RPBE//rev-vdW-DF2 predicts that the reaction RuCp2* → Ru(cyclo[CCHCHCHCH])(Cp)* + H* on Ru(0001) precovered with 10.1 H per nm² (1.59 nm² cell) (remark: the search may have missed a lower arrangement of the layer) has a ΔE_a,app (covered − clean), with gas-phase reference states of 0.16 eV.
RPBE//rev-vdW-DF2 gives the reaction MoF5* + BH2* → MoF4* + BH2F* on Mo(110) precovered with 23.2 B per nm² (1.12 nm² cell) (remark: the clean surface's value is doubtful; the barrier may be too low, as DFT didn't follow the whole path; only an estimate, as no saddle converged; further bonds break past the saddle) a ΔE_a,app (covered − clean), with gas-phase reference states of 2.52 eV.